Calculated properties

Q: What does r²SCAN give for a pair made of fluorine on the oxygen site and carbon on the oxygen site in cubic In2O3 (charge -1, C1 symmetry, local vibrational mode: the highest of 3) (remark: its lab check passed, but had no case like this)?
A: The harmonic vibrational frequency shift on substituting ¹³C for the defect's ¹²C is -27.1 cm-1.

Q: What does r²SCAN give for a pair made of the arsenic vacancy and carbon on the arsenic site in zinc-blende AlAs (charge 0, Cs symmetry, local vibrational mode: the 3rd highest of 11 found about its light atoms, mainly a stretch of Al-C) (remark: the defect has a further local mode, which wasn't calculated)?
A: The harmonic vibrational frequency shift on substituting ¹³C for the defect's ¹²C is -18.5 cm-1.

Task: estimate the r²SCAN result for aluminum on the yttrium site in cubic Y2O3 (Ia-3, cubic) (charge +2, C2 symmetry, local vibrational mode: the highest of 2, mainly a stretch of O-Al) (remark: its lab check passed, but had no case like this; may lie within the host's longitudinal optical band).
Answer: ¹⁶O → ¹⁸O isotope shift of the harmonic frequency for an O atom 1.82 Å from the defect Al atom -18.2 cm-1

Task: estimate the r²SCAN result for a pair made of carbon on the sulfur site and carbon on the sulfur site in molybdenite (MoS2) (P63/mmc, hexagonal) (2H polytype, at the measured lattice, charge -1, D3h symmetry, local vibrational mode: the 4th highest of 5, shared by the defect's C and C) (remark: may lie within the host's longitudinal optical band).
Answer: Δω_harm (¹²C→¹³C at both defect C atoms) -10.0 cm-1

Task: estimate the r²SCAN result for B on Si's site next to Si on Hf's site in HfSiO4 (I41/amd) (charge -1, Cs symmetry, local vibrational mode: the highest of 3, mostly of atoms other than the defect's B, in a phonon gap) (remark: its lab check passed, but had no case like this).
Answer: ¹¹B→¹⁰B isotope shift of the harmonic frequency for the defect's B atom 3.3 cm-1 and ¹⁶O → ¹⁸O isotope shift of the harmonic frequency for an O atom 1.57 Å from the defect B atom -29.4 cm-1

Q: What does r²SCAN give for Al on La's site next to interstitial H in hexagonal La2O3 (P-3m1) (charge +1, C1 but nearly Cs symmetry, local vibrational mode: the 7th highest of 7, shared by the defect's Al and H)?
A: The ¹⁶O → ¹⁸O isotope shift of the harmonic frequency for an O atom 1.80 Å from the defect Al atom is -11.3 cm-1.

Q: What does r²SCAN give for lithium on the gallium site in zinc-blende GaAs (charge -2, Td symmetry, local vibrational mode: the only one, 3-fold degenerate)?
A: The harmonic isotope shift for ⁷Li → ⁶Li substitution at the defect Li site is 33.6 cm-1.

Task: estimate the r²SCAN result for Ag on Zn's site next to Al on Zn's site in wurtzite ZnO (P63mc) (charge +1, C1 symmetry, local vibrational mode: the 2nd highest of 8, mainly a stretch of O-Al) (remark: its lab check passed, but had no case like this).
Answer: ¹⁶O → ¹⁸O isotope shift of the harmonic frequency for an O atom 1.79 Å from the defect Al atom -12.3 cm-1

Q: What does r²SCAN give for a pair made of phosphorus on the nitrogen site and lithium on the gallium site in α-GaN (charge -2, C3v symmetry, local vibrational mode: the 7th highest of 7, in a phonon gap) (remark: its lab check passed, but had no case like this)?
A: The harmonic isotope shift for ⁷Li → ⁶Li substitution at the defect Li site is 3.0 cm-1.

Q: What does r²SCAN give for a pair made of silicon on the hafnium site and magnesium on the hafnium site in ZrHfO4 (Pc, monoclinic) (polar orthorhombic phase, Hf and Zr in alternate (001) planes, charge -2, C1 symmetry, local vibrational mode: the 3rd highest of 3, mostly of atoms other than the defect's Si) (remark: its lab check passed, but had no case like this)?
A: The change in harmonic wavenumber when the defect's silicon-28 atom is replaced by silicon-30 is -1.3 cm-1 and the ¹⁶O → ¹⁸O isotope shift of the harmonic frequency for an O atom 1.65 Å from the defect Si atom is -23.1 cm-1.

Task: estimate the r²SCAN result for Y on Al's site next to interstitial H in wurtzite AlN (P63mc) (charge -1, Cs symmetry, local vibrational mode: the 3rd highest of 3).
Answer: change in harmonic wavenumber upon deuteration at the defect's H site -336.1 cm-1 and harmonic H/D frequency ratio with the defect's H replaced by D 1.352

Q: What does r²SCAN give for C on Al's site next to Y on Al's site in α-Al2O3 (R-3c) (charge -1, C1 symmetry, local vibrational mode: the highest of 2 found about its light atoms) (remark: its lab check passed, but had no case like this; the structure may be metastable in r2SCAN)?
A: The harmonic vibrational frequency shift on substituting ¹³C for the defect's ¹²C is -28.0 cm-1 and the ¹⁶O → ¹⁸O isotope shift of the harmonic frequency for an O atom 1.46 Å from the defect C atom is -6.6 cm-1.

Q: What does r²SCAN give for a pair made of hydrogen in an interstitial position and phosphorus on the tellurium site in cubic CdTe (charge 0, C3v symmetry, local vibrational mode: the highest of 4, mainly a stretch of P-H) (remark: the structure may be metastable in r2SCAN)?
A: The change in harmonic wavenumber upon deuteration at the defect's H site is -644.7 cm-1 and the harmonic H/D frequency ratio with the defect's H replaced by D is 1.393.